First-principles data

| compound | space group | system | theory | remark | log10 of the vacancy concentration per host atom required to trap 50% of the B at 100 °C | log10 of the vacancy concentration per host atom required to trap 50% of the B at 400 °C | log10 of the vacancy concentration per host atom required to trap 50% of the B at 800 °C |
|---|---|---|---|---|---|---|---|
| zirconium disilicide | Cmcm, orthorhombic | V_Zr–B complex | DFT (r2SCAN) | not checked against measurements | -20.6 | -11.9 | -7.9 |
| vanadium disilicide | P6222, hexagonal | V_Si–B complex | RPBE on rescaled r²SCAN geometries | not checked against measurements | -30.3 | -17.4 | -11.4 |
| PtAl2 | Fm-3m | B trapped at a vacancy of Al | RPBE on rescaled r²SCAN geometries | not checked against measurements; the lowest interstitial has a host atom off its site, which may take a high barrier to reach; in the undisturbed crystal it would dissolve less, bind to vacancies much more strongly and perhaps move faster | -12.8 | -7.3 | -4.7 |
| niobium(IV) carbide | Fm-3m, cubic | V_C–B complex | r²SCAN+rVV10 on rescaled r²SCAN geometries | not checked against measurements | -45.0 | -24.7 | -15.3 |
| AlMo3 | Pm-3n, cubic | V_Mo–B complex | RPBE on rescaled r²SCAN geometries | not checked against measurements | -40.3 | -22.9 | -14.8 |